Calculated properties

Crystal  Symmetry  Case  Theory  Remark  EA [eV]
HPbOI  C2/m  ultrathin sheet, thickness of 2 layers  HSE  -  3.28
ordered Bi2S2.5Se0.5(010) surface  C2/m  6.1 Å slab  GGA-PBEsol  -  4.56
Hf2SnS6  P-31m  ultrathin sheet, thickness of 3 layers  HSE06+D3  -  5.63
RbBr2Cl  Cm  (010) surface, 5.1 Å film  HSE  -  3.81
BaAgSbSe3(010) surface  P2_1/m  8.5 Å slab  HLE17  -  4.12
Fr2Ni3Te4(110) surface  Fmmm  5.7 Å slab  HISS  -  2.98
FrYO2(11-20) surface  P6_3/mmc  7.1 Å slab  HISS  -  0.84
MgCd2STe2(010) surface  Cm  4.4 Å slab  r²SCAN  -  3.21
Sr2TiPtO6(100) surface  I4/m  5.5 Å slab  r²SCAN  -  4.12
tetragonal CsSrCl3(100) surface  -  3.9 Å slab  HSE  -  1.86
NaAgN2O4(100) surface  Fdd2  5.8 Å slab  r²SCAN  doubtful: the cells may differ in a second way, such as a distortion that only some of them made, so their differences needn't come from the stated change  3.55
SrPtPoO6(11-20) surface  P312  8.1 Å slab  GGA-PBEsol  doubtful: the cell isn't fully relaxed  5.64
PtSe2Br2  C2/m  ultrathin sheet, thickness of 2 layers  HSE06+D3  -  5.16
RbKS(110) surface  Pnma  10.6 Å slab  GGA-PBEsol  -  1.34
Ca2CdSb2(010) surface  Pnma  9.2 Å slab  WC  -  3.08
Pb3SSe2(010) surface  P2_1/m  6.4 Å slab  TASK  -  3.09
TiGeO4  C2/m  (100) surface, 14.0 Å film  LDA  -  4.52
Ga3NP2(010) surface  Imm2  21.9 Å slab  r²SCAN  -  4.79
ordered Cs0.2Rb0.8Br(110) surface  I4/mmm  13.9 Å slab  HSE  -  1.24
PbCdSnS3(11-20) surface  P3m1  6.0 Å slab  MS0  -  4.20
Mg2PbS3  P-3m1  (11-20) surface, 3.8 Å film  r²SCAN  -  2.86
SnGe2(101) surface  I4_1/amd  8.2 Å thick hydrogen-passivated film  N12  -  3.90
wolframite NiWO4(010) surface  -  5.6 Å slab  HSE  not the ground state  5.01
AuI  C2/m  sheet, 2 layers  LDA  -  3.26